Calculated properties

Compound & Symmetry & Functional & Result \\
\hline
TaTi7Al16O40(011) slab & #42 & r²SCAN & surface energy 1.02 J m-2 \\
thiogallate-type cadmium aluminum selenide & - & r2SCAN+rVV10 & formation energy per atom -0.95 eV/atom \\
GaZr4N3 & P63/mmc & PBEsol & formation energy per atom -1.62 eV/atom \\
Rh7Al & Fm-3m & PET-MAD scaled to r2SCAN, in a cluster expansion on structures that the potential relaxed and DFT didn't & disordering temperature T_dis (DFT-scaled MLIP-CE) 1150 K; temperature at which the structure becomes fully disordered in a machine-learning potential's cluster expansion, rescaled to DFT 1220 K; antisite fraction at 1000 K (MLIP cluster expansion scaled to DFT) 6.4 %; E_ord (MLIP-CE, scaled to DFT) 40 meV/atom \\